Task: estimate the RPBE result for diffusion of the Ti self-interstitial along the coherent interface of C54 TiSi2(001) with O-terminated α-quartz SiO2(0001) (matched at 1:1 surface cells, rotated by 0.1°, SiO2 strained by -2.9% and -3.4%, with a the shortest axis and c the longest) (remark: the same calculation in r2SCAN missed its lab check; an idealized interface; metastable, as the host can rebuild around the defect; not relaxed in its magnetic state).
Answer: segregation energy from the same defect in bulk TiSi2 (negative if bound) -2.79 eV

Q: What does PBEsol ΔSCF on r2SCAN+rVV10 geometries give for a surface N atom (bonded to 2 H and Si, and to Hf of the adsorbate; 0.1 Å above the adsorbate-free surface's top heavy atom) beside intact adsorbed Hf(OMe)4 on amorphous Si3N4 with 4.3 NH2 and 4.3 NH per nm² (coverage 0.86 per nm²) (remark: its lab check passed, but had no case like this; one small patch, and a learned potential made the glass; the surface is metastable, as it has a lower form)?
A: The core-level N 1s binding energy (from the vacuum level of the adsorbate-free surface, calibrated to one measured line) is 403.35 eV and the core-level N 1s binding-energy shift (relative to the substrate's own line) is 2.19 eV.

Q: What does r2SCAN give for a peroxide defect formed by hole self-trapping (charge state +2) in low-density a-InGaZnO4 (5.24 g/cm³) (located within a few Å of an O atom contributing to the VBM, whose bonds were originally 1.88 Å to Ga, 1.90 Å to Zn and 2.06 Å to In) (remark: a learned potential made the glass; not checked against measurements, and a related check on crystals missed; one site in one model; the holes would rather be in the valence band)?
A: The transition level below conduction band (+2/0) is 1.44 eV and the transition level above valence band (+2/0) is -0.19 eV.

Q: What does PBEsol give for the band of the bend of SiH bonded to three Si (4 modes per cell) at the reacting site after the step SbH3(g) → SbH2* + H* (at two bonded surface atoms (bare Si and bare Si)) on otherwise H-saturated Si(110) surface (1.3 nm² surface cell) (remark: not checked against measurements; the product may have lower forms; rough, from few k-points)?
A: The infrared intensity (per cell, summed over both in-plane directions) is 1100 km/mol.

Q: What does scalar-relativistic Hartree-Fock give for an isolated pair of neutral Na and Al atoms (lowest electronic state found, head-on collision, by centre-of-mass energy) (remark: not checked against measurements)?
A: The distance of closest approach (at 1 eV) is 2.228 Å, the distance of closest approach (at 3 eV) is 1.868 Å, the distance of closest approach (at 10 eV) is 1.389 Å, the distance of closest approach (at 30 eV) is 1.054 Å, the distance of closest approach (at 100 eV) is 0.790 Å and the distance of closest approach (at 300 eV) is 0.570 Å.

Q: What does HSE06-D3(BJ)//r2SCAN+rVV10 give for the etch reaction InF3(s) + 3 HBr(g) → InBr3(g) + 3 HF(g) of crystalline InF3 [R-3c] (remark: only r2SCAN+rVV10 has a lab check's verdict)?
A: The overall reaction energy per atom removed is 0.52 eV.

Task: estimate the PBEsol + transition-state theory with r2SCAN vibrations result for tetragonal CuAl2 [I4/mcm, no. 140] (at stoichiometry) (remark: the same calculation in r2SCAN missed its lab check on diffusion in compounds; a lower path may exist).
Answer: Arrhenius activation energy at 300 °C of the net-transport (not tracer) diffusivity of Al (along c) 1.91 eV, log10 of the net-transport (not tracer) diffusivity of Al in cm²/s at 100 °C (along c) -27.3, log10 of the net-transport (not tracer) diffusivity of Al in cm²/s at 300 °C (along c) -18.3 and log10 of the net-transport (not tracer) diffusivity of Al in cm²/s at 400 °C (along c) -15.8

Task: estimate the r2SCAN result for an O atom (neighbours Ga at 1.85 Å (which has 4 O), Zn at 2.00 Å (5 O), In at 2.24 Å (5 O); 2.35 Å from the defect) at an O vacancy holding one H (charge 0; as H on metal; the missing O was bonded to 3 In and 1 Ga; nearest metals In at 1.8 Å, In at 1.9 Å, In at 2.5 Å, In at 3.3 Å and In at 3.4 Å) in amorphous In-Ga-Zn oxide (In:Ga:Zn = 4:1:1) (remark: a learned potential made the glass; it may ionize in a larger cell; this form is never the stable one in HSE06).
Answer: net s spin on the atom (in its PAW sphere) 0.007 electrons and net p spin on the atom (in its PAW sphere) 0.060 electrons